DFT results

1. tetragonal cesium hydrosulfide (CsHS) (I4/m, tetragonal), (1 0 1) facet, 6.0 Å thin film: HSE EA 1.05 eV
2. Ti5Mo3N4 (Pmm2), Nb substituting for Mo (site 1 of 3), 1 in 6: GGA-PBEsol average DOS within approximately ±0.4 eV of the Fermi level 0.675 states/eV per atom
3. C₃HfZr₂, (101̄0)-oriented film, film thickness ~11 Å, {211}-oriented with respect to the parent cubic axes, Ge in place of the outermost C: GGA-PBEsol mean NN distance 2.282 angstrom, out-of-plane distance between the outermost atoms 12.87 angstrom, distance from a substituted site to the nearest host atom in the film 2.807 angstrom
4. TaW6Al (P4/mmm), neutral Al vacancy, 32-atom cell: r²SCAN average outward breathing displacement of the defect's nearest neighbours -0.100 angstrom, maximum host-atom displacement 0.100 angstrom
5. cubic MoNbW₂ (Fm3̄m, cubic): HSE average DOS within approximately ±0.2 eV of the Fermi level 0.323 states/eV per atom, mean Fermi speed 9.297 10⁵ m/s
6. Ni₂SiZr, (101̄0)-oriented film, ~10 Å thick, indexed on the ordered crystal's axes, outermost Ni replaced by Pd: GGA-PBEsol average DOS within approximately ±0.2 eV of the Fermi level 0.732 states/eV per atom
7. tetragonal Al₄Cr₃ (I4/mmm, tetragonal): optB86b-vdW calculated Eg 0.00 eV
8. monoclinic Hf₄S₇Se (Cm, monoclinic), 2D form, 2 monolayers: r2SCAN+D3(BJ) EA 5.10 eV